Computed values

Formula & Space group & Method & Shear modulus [GPa] & Young's modulus [GPa] & observed \\
\hline
Mg$_2$CdS$_3$ & Cmc2$_1$, #36 & r2SCAN+rVV10 & 19 & 51 & - \\
Sc$_2$SiSe & R$\bar{3}$m, #166 & r2SCAN & 49 & 121 & - \\
YbZnIn & P6$_3$/mmc, #194 & r2SCAN & 38 & 92 & - \\
MgInGaTe$_4$ & I$\bar{4}$, #82 & r2SCAN+rVV10 & 16 & 42 & - \\
Sc$_5$Pt$_4$Hg & P4/mmm, #123 & r2SCAN & 40 & 110 & - \\
Ba$_2$Nb$_5$O$_9$ & P4/mmm, #123 & r2SCAN & 116 & 289 & - \\
NbV$_2$S & I$\bar{4}$2m, #121 & r2SCAN & 97 & 251 & - \\
Mo$_3$Mn$_3$B$_4$ & Amm2, #38 & r2SCAN & 184 & 443 & - \\
Bi$_4$GeSe$_4$ & P$\bar{3}$m1, #164 & r2SCAN+D4 & 19 & 48 & - \\
Zn4CoO5 & P3m1 & r2SCAN+U & 40 & 111 & - \\
anti-rutile dititanium nitride & - & r2SCAN & 123 & 310 & - \\
SrSn$_2$O$_3$ & Pnma, #62 & r2SCAN+rVV10 & 13 & 33 & - \\
Zn$_2$SiTe$_4$ & I$\bar{4}$, #82 & r2SCAN & 23 & 56 & - \\
BaNdGaO$_4$ & P2$_1$2$_1$2$_1$, #19 & r2SCAN+rVV10 & 56 & 145 & - \\
RuSi$_2$ & Cmce, #64 & r2SCAN & 123 & 306 & - \\
Co2Ga2Ge & P-3m1 & r2SCAN+rVV10 & 84 & 216 & - \\
zinc blende magnesium oxide & - & r2SCAN & 51 & 134 & MgO (cubic, Fm-3m): Young's modulus 320 GPa; MgO (periclase, Fm-3m): shear modulus 131 GPa (298 K, isotropic aggregate (VRH)) \\
Ca$_2$MnO$_4$ (dicalcium manganate) & I4/mmm, #139 & r2SCAN & 98 & 245 & - \\
Ba3FeMoO7 & I4mm, tetragonal & r2SCAN+U & 53 & 136 & - \\
wurtzite LaN & P63mc & r2SCAN+rVV10 & 20 & 57 & - \\
Ba$_3$Sn$_5$ & Cmcm, #63 & r2SCAN & 20 & 50 & - \\
Mo$_2$Be & I4/mcm, #140 & r2SCAN & 137 & 345 & - \\
PrAg2Si2 & I4/mmm, tetragonal & r2SCAN & 61 & 151 & - \\
Zr8C3N4 & C2/m & r2SCAN & 158 & 384 & - \\
Ba$_3$CaPd & Cm, #8 & r2SCAN & 7 & 17 & - \\
ordered GdI$_{0.5}$Cl$_{2.5}$ & Pm, #6 & r2SCAN & 11 & 26 & - \\
LiSc$_3$Ru$_2$ & P4/mmm, #123 & r2SCAN & 36 & 90 & - \\
ordered CuTe$_{0.5}$Se$_{1.5}$ & Cc, #9 & r2SCAN+rVV10 & 19 & 50 & - \\
Nd$_2$N & R$\bar{3}$m, #166 & r2SCAN & 20 & 54 & - \\
K$_2$Cu$_5$Te$_5$ & Cmcm, #63 & r2SCAN+rVV10 & 15 & 38 & - \\
Ba$_3$Fe$_2$TeO$_9$ & P6$_3$mc, #186 & r2SCAN+U & 58 & 151 & - \\
SrLaCd & I4/mmm & r2SCAN & 12 & 31 & - \\